Simulation summary

Task: estimate the the learned potential PET-MAD, at its own relaxed structure and not DFT's result for tetragonal perovskite TiSnO3 (space group P4mm).
Answer: V0 (MLIP-relaxed structure) 13.42 Å^3/atom, MLIP formation energy (MLIP-relaxed structures) -2.476 eV atom⁻¹ and ΔE_MLIP vs. competing phases (all phases MLIP-relaxed) 86 meV per atom

Q: What does DFT (r2SCAN) give for Gd2CH2 (space group P-3m1)?
A: The formation energy from the elements is -0.57 eV atom⁻¹.

Q: What does DFT (PBE) give for TaBeB (space group P-6m2)?
A: The volume is 10.0 Å^3/atom.

Task: estimate the hybrid DFT (HSE06) result for Li2ZnGeSe4 (space group Pc).
Answer: computed Eg 2.86 eV
As measured, it has a band gap of 1.86 eV (monoclinic).